Computed values

| formula | symmetry | case | functional | result | experiment |
|---|---|---|---|---|---|
| Cs2BiCuBr6 | Fm-3m | - | r2SCAN+rVV10 | cell volume per atom 32.9 Å³/atom | - |
| MgGa8Al2 | P-1, #2 | - | r2SCAN meta-GGA | rigidity modulus 12.9 GPa; Young's modulus 35.9 GPa; ν 0.39; mass per unit volume 5.47 g cm⁻³; bulk modulus of elasticity 55.7 GPa; universal anisotropy index (5G_V/GR + KV/KR − 6) 0.90 | - |
| Na3Nd2TbSe6 | C2/m, #12 | - | r2SCAN+rVV10 | m*_DOS (electrons) 1.3 m0; effective density of states at the conduction band edge at 300 K 3.5e+19 per cm³; ΔE to next CB 0.37 eV; effective mass of holes 1.1 m0; valence band DOS mass 2.4 m0; effective density of states at the valence band edge at 300 K 9.4e+19 per cm³ | - |
| LaCuZnP2 | P3m1, #156 | - | r2SCAN meta-GGA | rigidity modulus 40.0 GPa; Young's modulus 104 GPa; ν 0.31; mass per unit volume 5.66 g cm⁻³; bulk modulus of elasticity 90.0 GPa; universal anisotropy index (5G_V/GR + KV/KR − 6) 2.1 | - |
| ScTi2ZnN | P4/mmm, #123 | - | r2SCAN meta-GGA | average spin moment per Ti atom including induced moments 0.32 μ_B | - |
| LaRhSbO6 | P312, #149 | - | r2SCAN meta-GGA | antimony electric field gradient (Vzz) 7.32 ×10²¹ V/m²; EFG asymmetry (Sb) 0.16; size of the Sb NMR quadrupolar coupling CQ 96.0 MHz; highest NQR transition frequency for Sb 28.7 MHz; oxygen electric field gradient (Vzz) -9.69 ×10²¹ V/m²; EFG asymmetry (O) 0.57 | - |
| ScNi2Al5 | Immm, #71 | - | r2SCAN meta-GGA | free-carrier plasma frequency 4.98 eV; vF,rms 7.09 ×10⁵ m/s; ρλ 14.5 ×10⁻¹⁶ Ω m²; lowest plasma frequency ωp 4.88 eV; maximum plasma frequency 5.15 eV; figure of merit ρλ along the optimal transport axis 13.5 ×10⁻¹⁶ Ω m² | - |
| CoNi2 | I4/mmm, #139 | - | r2SCAN meta-GGA | volume scaling exponent of the magnetic moment 0.45; bulk modulus of elasticity 224 GPa | - |
| Rb3Ce2USe6 | C2/m | - | HSE06 hybrid DFT | computed minimum direct band gap 1.24 eV | - |
| Sr2AuZn4Si3 | P-4m2 | - | r2SCAN meta-GGA | occupation n_5d per Au atom 9.7; Au 5d-band center vs. EF (occupied states) -4.85 eV; occupation n_3d per Zn atom 10; Zn 3d-band center vs. EF (occupied states) -7.67 eV; occupation n_3p per Si atom 4.0; Si 3p-band center vs. EF (occupied states) -2.79 eV | - |
| sulphur | P212121, #19 | - | r2SCAN+rVV10 shifted to the HSE06 gap | refractive index na at 589 nm 2.64; index of refraction along b at a wavelength of 589 nm 2.56; refractive index along the c axis at 589 nm 2.26 | S (Fddd): refractive index = 2.038 (native sulphur) |
| KNa3TcO5 | C2/m | - | r2SCAN meta-GGA | cell volume per atom 14.4 Å³/atom | - |
| TaFe2B2 | I4/mmm, #139 | - | r2SCAN meta-GGA | occupation n_5d per Ta atom 3.9; Ta 5d-band center vs. EF (occupied states) -3.82 eV; occupation n_3d per Fe atom 6.7; Fe 3d-band center vs. EF (occupied states) -3.29 eV; occupation n_2p per B atom 2.8; B 2p-band center vs. EF (occupied states) -4.79 eV | - |
| BaYGe4N7 | P63mc | - | r2SCAN shifted to the HSE06 gap | n(0) 2.26; optical permittivity ε_opt 5.10; refractive index at 589 nm 2.33; long-wavelength Δn 0.017; birefringence value (Δn) at λ = 589 nm 0.022; Vd 23 | - |
| Sc6NiAl2 | P-62m, #189 | - | r2SCAN meta-GGA | real part of the dielectric function at 633 nm -0.51; imaginary part of the dielectric function at 633 nm 14 | - |
| K4MgPu3O12 | Im-3m, #229 | - | r2SCAN+U | E_hull 54 meV atom⁻¹; mass per unit volume 6.23 g cm⁻³ | - |
| Ca3Pd3Al | Cmcm, #63 | - | r2SCAN meta-GGA | L* value 78; redness (a*) 10; b* value 8; CIELAB chroma C* 13 | - |
| SrY5 | Cm, #8 | - | r2SCAN meta-GGA | dNN(Y–Y) 3.51 angstrom; shortest Sr–Y bond length 3.62 angstrom | - |
| CuZnCr4Te8 | F-43m, #216 | - | r2SCAN + SOC | m_orb(Cu) for M ∥ a 0.003 μ_B; m_orb(Cr) for M ∥ a 0.013 μ_B | - |
| Mg3TiIr2 | Fd-3m | - | r2SCAN meta-GGA | free-carrier plasma frequency 2.44 eV; vF,rms 3.09 ×10⁵ m/s; ρλ 28.4 ×10⁻¹⁶ Ω m² | - |
| Ca2PdPt3 | R-3m, #166 | - | r2SCAN meta-GGA | R(450 nm) 51 %; R(550 nm) 56 %; R(633 nm) 62 %; R(650 nm) 64 % | - |
| MnCoGa2 | P4/mmm | - | r2SCAN meta-GGA | ΔHf -0.18 eV per atom | - |
| HfTi2Se4 | C2/m, #12 | - | r2SCAN meta-GGA | cell volume per atom 21.1 Å³/atom | - |
| C26H24CoN10O4S4 | P-1, #2 | - | r2SCAN+rVV10 | average spin moment per Co atom including induced moments 3 μ_B | - |
| Ca2Mg7 | R-3m | - | r2SCAN meta-GGA | ratio of absorption cross-section to particle volume for a small sphere suspended in water at wavelengths of 400 to 700 nm 18 μm²/μm³; ratio of absorption cross-section to particle volume for a small sphere suspended in water at wavelengths of 700 to 1350 nm 3.2 μm²/μm³ | - |
| La3C2Br3 | C2221 | - | r2SCAN+rVV10 | real part of the dielectric function at 633 nm 6.2; imaginary part of the dielectric function at 633 nm 7.8 | - |
| NbFeRuPt | Pmmm, #47 | 99Ru Mössbauer parameters | r2SCAN meta-GGA | δ(Ru) relative to metallic Ru -0.14 mm/s; Ru quadrupole coupling constant -0.38 mm/s; ruthenium electric field gradient (Vzz) -4.87 ×10²¹ V/m²; EFG asymmetry (Ru) 0.81 | - |
| Tm6Zn23 | Fm-3m | - | r2SCAN meta-GGA | L* value 82; redness (a*) 0.00; b* value 2; CIELAB chroma C* 2 | - |
| CuCr5Se8 | F-43m, #216 | - | r2SCAN meta-GGA | volume scaling exponent of the magnetic moment 0.46; bulk modulus of elasticity 77.8 GPa | - |
| Sc2N | P63mc | - | r2SCAN meta-GGA | mean Sc Bader volume 14.9 Å3; mean N Bader volume 15.1 Å3 | - |
| CsRbTiS3 | C2/m, #12 | - | r2SCAN+rVV10 shifted to the HSE06 gap | n(0) 2.02; optical permittivity ε_opt 4.08; refractive index at 589 nm 2.14; long-wavelength Δn 0.194; birefringence value (Δn) at λ = 589 nm 0.230; photon energy hν at the 1 per micron onset of direct absorption 2.65 eV | - |
| C6H9ClN2O2 | C2/c | - | r2SCAN+rVV10 shifted to the HSE06 gap | photon energy hν at the 1 per micron onset of direct absorption 5.66 eV; computed E_onset − Eg 0.20 eV; photon energy hν at the 10 per micron onset of direct absorption 5.79 eV; direct contribution to the absorption coefficient at 589 nm 0.00 per μm; ideal solar cell efficiency η (thickness L = 0.5 μm, direct absorption) 0.0 % | - |